DFT results

Task: estimate the r²SCAN+rVV10 result for a neutral missing Hg atom in SnHgCu₂Te₄ (space group No. 121) (Hg-rich chemical potentials).
Answer: formation energy without structural relaxation 1.18 eV and net magnetic moment change Δμ 0.0 μB